DFT results

Formula	System	Functional	Remark	Result
the product complex of the gas-phase ligand exchange TiBr4 + AlI3 → TiBr3I + AlBrI2	singlet	ωB97M-V//ωB97X-D3(BJ)	not checked against measurements	enthalpy change from the free reactants at 298 K -42.5 kJ/mol
one Pd atom on free-standing monolayer graphene with a V2 defect singly H-terminated at all 4 rim sites	-	rev-vdW-DF2 on r2SCAN+rVV10 geometries	not checked against measurements	through-sheet diffusion barrier from where the atom lands 1.15 eV